Computed values

When an O atom (bonded to 3 In and 1 Ga; 3.23 Å from the defect) at an O vacancy (charge 0; the missing O was bonded to 2 In and 1 Ga; nearest metals Ga at 1.6 Å, In at 1.8 Å, In at 2.4 Å, Ga at 3.3 Å and Zn at 3.4 Å) in amorphous InGaZnO4 (cooled at 3 K/ps) is calculated with r2SCAN (remark: such values missed their lab check; a learned potential made the glass), the C_Q (e²qQ/h) of ¹⁷O is 4.20 MHz and the quadrupole asymmetry parameter η is 0.38.